## calcium magnesium indium oxide (CaMg2InO) (space group P4/mmm, No. 123)
LDA results
near-Fermi-level density of states (DOS, window half-width ≈ 0.4 eV): 0.317 states/eV per atom

## Ba8Pd3Cu (space group R-3m), In substituting for Pd, 1 in 6
PBEsol results
near-Fermi-level density of states (DOS, window half-width ≈ 0.4 eV): 0.863 states/eV per atom

## PtIn2 (space group Fm-3m), Ga substituting for In, 1 in 16
r²SCAN-L results
near-Fermi-level density of states (DOS, window half-width ≈ 0.4 eV): 0.414 states/eV per atom

## Zr2NbSe6, I substituting for Se (next to 1 Nb and 2 Zr) in a sheet, 1 in 18
HSEsol results
remark: doubtful: the cells may differ in a second way, such as a distortion that only some of them made, so their differences needn't come from the stated change
near-Fermi-level density of states (DOS, window half-width ≈ 0.4 eV): 0.324 states/eV per atom